Computed values

PET-OMat-S (machine-learned potential) run on PdNi3Au3In3 in P3m1, -0.8% biaxial strain in the (0001) plane finished: energy relative to the unstrained cell = 1.378 meV/atom, mean in-plane stress, positive in tension = -1.562 GPa